DFT results

rock-salt InN (space group Fm-3m) by HSE06 with spin-orbit coupling where it matters, averaged at 300 K, over all directions => direction-averaged hole mass from HSE06 0.53 m₀
HgCd3Te4 (space group P-43m) by HSE06 with spin-orbit coupling where it matters, averaged at 300 K, over all directions => direction-averaged hole mass from HSE06 0.48 m₀
monoclinic CuCdGaS3 (space group #9), carriers: holes by HSE06 with spin-orbit coupling where it matters, averaged at 300 K, over all directions => direction-averaged hole mass from HSE06 0.86 m₀
monoclinic PrCuS2 (space group #14) by HSE06 with spin-orbit coupling where it matters, averaged at 300 K, over all directions (remark: without spin-orbit coupling) => direction-averaged hole mass from HSE06 0.60 m₀
MgHgCd2Se4 (space group I-42m) by HSE06 with spin-orbit coupling where it matters, averaged at 300 K, over all directions => direction-averaged hole mass from HSE06 0.80 m₀
Tl2HgSnTe4 (space group I-42m) by HSE06 with spin-orbit coupling where it matters, averaged at 300 K, over all directions => direction-averaged hole mass from HSE06 0.40 m₀
orthorhombic Tl2Cu2SnTe4 (space group #42) by HSE06 with spin-orbit coupling where it matters, averaged at 300 K, over all directions => direction-averaged hole mass from HSE06 0.51 m₀
tetragonal Ga2SnTe (space group #122) by HSE06 with spin-orbit coupling where it matters, averaged at 300 K, over all directions => direction-averaged hole mass from HSE06 0.37 m₀
monoclinic Cu2CdSnTe2S2 (space group #5), carriers: holes by HSE06 with spin-orbit coupling where it matters, averaged at 300 K, over all directions => direction-averaged hole mass from HSE06 0.73 m₀
MgTiN2 (space group R-3m) by HSE06 with spin-orbit coupling where it matters, averaged at 300 K, over all directions => direction-averaged hole mass from HSE06 0.52 m₀
LaCuSe2 (space group P21/c) by HSE06 with spin-orbit coupling where it matters, averaged at 300 K, over all directions => direction-averaged hole mass from HSE06 0.44 m₀
tetragonal Cu2MgSnTe4 (space group #121) by HSE06 with spin-orbit coupling where it matters, averaged at 300 K, over all directions => direction-averaged hole mass from HSE06 0.48 m₀